* Ga9Ru3La2 (Cmcm): r2SCAN meta-GGA mean Bader charge (La) 1.42 e, mean Bader charge (Ru) -0.90 e, mean Bader charge (Ga) -0.02 e
* AgPdIrF6 (P42nm): r2SCAN meta-GGA mean Bader charge (Ag) 0.87 e, mean Bader charge (Pd) 1.25 e, mean Bader charge (Ir) 1.81 e, mean Bader charge (F) -0.65 e
* RuY3Ca (P2_1/m): r2SCAN meta-GGA mean Bader charge (Ca) 1.02 e, mean Bader charge (Y) 0.63 e, mean Bader charge (Ru) -2.90 e
* LiLaGeO4 (Pbcn): r2SCAN meta-GGA mean Bader charge (Li) 0.90 e, mean Bader charge (La) 2.21 e, mean Bader charge (Ge) 2.43 e, mean Bader charge (O) -1.38 e
* C7H10FO7PS (P-1): r²SCAN+rVV10 mean Bader charge (C) -0.05 e, mean Bader charge (H) 0.39 e, mean Bader charge (P) 3.65 e, mean Bader charge (O) -1.41 e, mean Bader charge (S) 3.36 e, mean Bader charge (F) -0.69 e
* V2Na5N5 (C2/m): r2SCAN meta-GGA mean Bader charge (Na) 0.83 e, mean Bader charge (V) 1.88 e, mean Bader charge (N) -1.58 e
* CaZnSi (P63/mmc): r2SCAN meta-GGA mean Bader charge (Ca) 1.42 e, mean Bader charge (Zn) -0.32 e, mean Bader charge (Si) -1.10 e
* C14H10CdO6 (P2/c): r²SCAN+rVV10 mean Bader charge (Cd) 1.42 e, mean Bader charge (H) 0.19 e, mean Bader charge (C) 0.29 e, mean Bader charge (O) -1.25 e
* Ag3PtPd3 (R-3): r2SCAN meta-GGA mean Bader charge (Pd) -0.04 e, mean Bader charge (Pt) -0.33 e, mean Bader charge (Ag) 0.15 e
* RuYLa2Ca (P4/mmm): r2SCAN meta-GGA mean Bader charge (Ca) 0.88 e, mean Bader charge (La) 0.64 e, mean Bader charge (Y) 0.44 e, mean Bader charge (Ru) -2.44 e
* Al5Pt3Ca (Cmcm): r2SCAN meta-GGA mean Bader charge (Ca) 1.51 e, mean Bader charge (Pt) -3.66 e, mean Bader charge (Al) 1.89 e
* Ga2ScAcO6 (R-3): r2SCAN meta-GGA mean Bader charge (Sc) 2.11 e, mean Bader charge (Ga) 1.94 e, mean Bader charge (Ac) 2.37 e, mean Bader charge (O) -1.39 e
* YAg2Ga2 (I4/mmm): r2SCAN meta-GGA mean Bader charge (Y) 1.72 e, mean Bader charge (Ag) -0.51 e, mean Bader charge (Ga) -0.35 e
* Ag2Mg15Ba2 (R-3m): r2SCAN meta-GGA mean Bader charge (Ba) 1.07 e, mean Bader charge (Ag) -1.48 e
* AlGa2Y6 (P-62m): r2SCAN meta-GGA mean Bader charge (Y) 1.25 e, mean Bader charge (Ga) -2.41 e, mean Bader charge (Al) -2.70 e
* Ag6Au5Ga (Immm): r2SCAN meta-GGA mean Bader charge (Ag) 0.16 e, mean Bader charge (Au) -0.29 e, mean Bader charge (Ga) 0.50 e